Calculated properties

an O vacancy with added 2 H near the interface of SiO2 on the polar faces of 4H-SiC, 2.6 Å into the amorphous SiO2 from interface 1, the Si face, (0001), of 4H-SiC against SiO2 by HSE06 (remark: one site in one model) -> net spin moment (charge state 0) 0.00 μB
reaction Al(CH3)2F* → Al(CH3)2* + F* on Al-terminated D023-ZrAl3(110) by optB88-vdW//rev-vdW-DF2 (remark: this method puts whole depositions too far uphill) -> reaction energy (each species adsorbed separately) 0.31 eV